rhombohedral CaLaTeSe (R3m, no. 160) by DFT (LDA) => density of states N(E) averaged over approximately E_F ± 0.2 eV 0.422 states/eV per atom, mean magnitude of the group velocity on the Fermi surface 5.391 10⁵ m/s